DFT results

* BiSbS3, 2D sheet, keeping the BiSbSe3 lattice: GGA-PBE (remark: doubtful) IP 6.28 eV
* ScBi2SbSe6 in R3m: PET-OMAD-S+D3(BJ) (machine-learned potential) elastic stiffness constant C44 31.87 GPa